Simulation summary

SiCl4* → SiCl3* + Cl*, Ni/Si-terminated NiSi(111), 1.3 iPr-amd nm⁻² precoverage, 1.54 nm² cell, iPr-amd: N,N'-diisopropylacetamidinate / r2SCAN+rVV10//rev-vdW-DF2 (remark: the same calculation in rev-vdW-DF2 missed its lab check on clean surfaces' barriers; DFT didn't follow the whole path) / intrinsic activation energy of the surface step, from the adsorbed reactant: 0.50 eV / transition-state energy referenced to the vapor-phase reactant: 0.03 eV
one Sc atom on defect-free freestanding single-layer 1T-HfS2 / HSE06+rVV10 on r2SCAN+rVV10 geometries (remark: the same calculation in r2SCAN+rVV10 missed its lab check; may not be converged) / adsorption energy at the most stable site, relative to the isolated atom (positive = bound): 3.83 eV / ETS − E_free atom for penetration through the sheet: -0.57 eV
rock-salt magnesium oxide, Mn(Mg), charge +2, spin 3/2, about Oh symmetry, nucleus: O with 6 Mg at 2.09 to 2.12 Å, 3.62 Å from the atom with the most spin, mean of 8 alike / DD-PBE0 on HSE06 geometries / Fermi contact hyperfine coupling a_iso of ¹⁷O: -0.28 MHz / anisotropic ¹⁷O hyperfine coupling constant b (A∥ = a + 2b): -0.24 MHz / ¹⁷O quadrupolar coupling constant CQ: -0.03 MHz / site spin magnetisation (Voronoi-cell integration): 0.001 electrons
monoclinic ZrO2 in P21/c, Hf on Zr's site next to Ta on Zr's site, charge 0, spin 1/2, about C1 symmetry, nucleus: Zr with 7 O at 2.05 to 2.29 Å, 3.44 Å from the atom with the most spin / r2SCAN on HSE06 geometries (remark: hardly checked against measurements for such a metal; the isotropic part lacks core polarization; in a test radical the isotropic part was over 25% off the all-electron value) / axial hyperfine parameter b of ⁹¹Zr (defined by A∥ = a + 2b): 0.68 MHz
amorphous In-Ga-Zn-O (In:Ga:Zn = 2:1:2), O atom (bonded to 1 In, 2 Ga and 1 Zn; to 1 In, 1 Ga and 1 Zn without the defect; 3.19 Å from the defect) at an O vacancy with one H 2.9 Å away (charge -1; as H on metal; the missing O was bonded to 2 Ga and 1 Zn; the metals nearest to the vacant site are In at 2.1 Å, In at 2.1 Å, Zn at 2.2 Å, Zn at 3.3 Å and Ga at 3.4 Å) / HSE06 on r2SCAN geometries (remark: such values missed their lab check; a learned potential made the glass; it may ionize in a larger cell; metals trap two of the electrons, and in HSE06 such forms are almost never as stable as charge +1; includes a lasting rearrangement of the glass) / C_Q (e²qQ/h) of ¹⁷O: 4.85 MHz
aqueous Si-B bond cleavage of SiF3-BH3⁻ (boron-doped silicon cluster model) by HF2⁻, 3 further explicit waters, etchant at 1 mol/L, associative path / ωB97M-V/SMD//B3LYP-D4 (remark: this method missed its lab check; continuum solvation is poor at so high a charge) / free energy of the pre-reaction complex with respect to the isolated reactants at 25 °C: 36.4 kJ/mol / ΔG_TS1 referenced to the separate reactants (Si–F bond making and H transfer, T = 25 °C): 66.6 kJ/mol / free energy of intermediate 1 (adduct) at 25 °C with respect to the separated reactants: 63.9 kJ/mol / ΔG of TS2 vs. separated reactants (H transfer, 25 °C): 106.7 kJ/mol / ΔG(IM2) relative to isolated reactants (adduct, T = 25 °C): 11.2 kJ/mol / ΔG(separated reactants → Si-B cleavage TS3) at 25 °C: 40.0 kJ/mol
interstitial O near the interface of orthorhombic Hf0.5Zr0.5O2(100) on amorphous SiO2, 4.4 Å into the amorphous SiO2 from interface 1, bonded to 2 Si at charge 0, bonded to 2 Si at charge -2 / hybrid DFT (HSE06) (remark: one site in one model; the defect moves or rebonds away from this site; not converged with the cell's size; its depth differs with its charge; this method missed its lab check; includes rebonding) / vertical charge transition level (-2 → -1, at the charge--2 geometry) above the valence band edge of orthorhombic Hf0.5Zr0.5O2: 1.77 eV / relaxation energy after the vertical transition from charge -2 to -1: 2.81 eV / total mass-weighted displacement, -1/-2: 18.9 amu^½ Å
amorphous In-Ga-Zn-O (In:Ga:Zn = 2:3:1), O atom (bonded to 2 Ga and 1 Zn; 3.62 Å from the defect) at an O vacancy (charge 0; the missing O was bonded to 3 In; nearest metals In at 1.8 Å, In at 2.0 Å, In at 2.5 Å, Zn at 3.4 Å and Ga at 3.5 Å) / DFT (r2SCAN) (remark: not checked against measurements; a learned potential made the glass; with the core hole its sign may differ) / initial-state oxygen 1s core-electron binding energy minus its mean value in the film without defects: 0.10 eV / change in the atom's initial-state O 1s binding energy on introducing the defect: 0.09 eV
boron nitride in F-43m, (O(N)–Vac(N)) defect complex, charge +1, spin 1/2, about Cs symmetry, nucleus: B with 2 N at 1.56 Å and 1 B at 1.93 Å, with the most spin / r2SCAN on HSE06 geometries (remark: this charge is never the stable one) / ¹¹B quadrupolar coupling constant CQ: 1.42 MHz / site spin magnetisation (Voronoi-cell integration): 0.344 electrons
gallium nitride in P63mc, ordered substitutional alloy with Ge occupying 1/8 of the Ga sites, wurtzite structure, neutral Ga7GeN8 cell of symmetry P3m1, in tension along [0001], other stresses relaxed / RPBE / true stress at 1% elongation: 2.45 GPa / true stress at 2.5% elongation: 6.11 GPa / true stress at 5% elongation: 11.7 GPa / true stress at 7.5% elongation: 16.3 GPa / true stress at 10% elongation: 19.5 GPa / true stress at 12.5% elongation: 20.7 GPa
gas-phase ion-pair formation e⁻ + GeH(NMe2) → GeH⁻ + NMe2⁺ (rearranged) + e⁻ / B2GP-PLYP-D3(BJ)//ωB97X-D3(BJ) (remark: not checked against measurements) / 0 K thermochemical threshold energy: 8.06 eV
a-GaZnO (Ga:Zn = 1:1), H atom (neighbours Ga at 1.61 Å (which has 4 O), Ga at 2.03 Å (3 O); nearest O at 2.47 and 2.53 Å; H at 2.19 Å) at an O vacancy holding two H (charge 0; as two H on metals; the missing O was bonded to 2 Ga and 1 Zn; nearest metals Ga at 1.8 Å, Ga at 1.9 Å, Zn at 2.4 Å, Zn at 2.6 Å and Ga at 3.4 Å) / LAK on r2SCAN geometries (remark: such values missed their lab check, which had only other elements; a learned potential made the glass; includes a lasting rearrangement of the glass) / electric quadrupole coupling constant C_Q of the ²H nucleus: 0.083 MHz / EFG asymmetry parameter η: 0.15
3C-SiC in F-43m, C on Si's site next to interstitial H, 3C polytype, charge 0, spin 1/2, about C3v symmetry, nucleus: C with 4 Si at 1.88 to 1.89 Å, 5.07 Å from the atom with the most spin / PBEsol on HSE06 geometries / carbon-13 contact hyperfine coupling: 13.0 MHz / ¹³C anisotropic hyperfine parameter b (A∥ = a + 2b): 0.18 MHz / site spin magnetisation (Voronoi-cell integration): 0.003 electrons
rock-salt BaO with 2 Ca for Ba in 16 formula units, one quasi-random cell, stress-free, space group Fmm2, pseudocubic axes a ≤ b ≤ c / DFT (PBEsol) (remark: not checked against measurements; functionals disagree on whether it's polar; includes local shifts around the defects) / mean Ba polar displacement ⟨ua⟩: 0.000 Å / average polar shift of Ba in the b direction: 0.000 Å / average Ba polar off-centering along c: 0.119 Å
platinum in Fm-3m, molybdenum on a platinum site at a coherent twin boundary (CTB) on (111) / RPBE on r2SCAN geometries (remark: not checked against measurements; the reference site may not be converged) / segregation energy at the site closest to the fault plane (negative = bound): -0.055 eV
silicon carbodiimide nitride in Aea2, Fe(C) / r2SCAN with HSE06 band edges (remark: this method missed its lab check) / q_max (stable charge states): 1 e